Q: What does ωB97M-V//ωB97X-D3(BJ) give for the gas-phase dissociation FeCp(SiH3)(CO)⁻ → FeCp(SiH3)⁻ + CO (remark: not checked against measurements; far from the other functionals)?
A: The dissociation energy at 0 K is 1.00 eV.

Q: What does ωB97M-V//ωB97X-D3(BJ) give for the gas-phase dissociation SbCl2(OEt)⁻ → SbCl2 + OEt⁻ (remark: not checked against measurements)?
A: The dissociation energy at 0 K is 2.99 eV.

Task: estimate the ωB97M-V//ωB97X-D3(BJ) result for the gas-phase dissociation B(NH3)⁻ (in loosely held pieces) → B⁻ + NH3 (remark: not checked against measurements).
Answer: dissociation energy at 0 K 3.98 eV

Task: estimate the ωB97M-V//ωB97X-D3(BJ) result for the gas-phase dissociation NbMe2⁻ → NbMe⁻ + CH3 (remark: not checked against measurements; a ground state's spin is unsure).
Answer: dissociation energy at 0 K 2.73 eV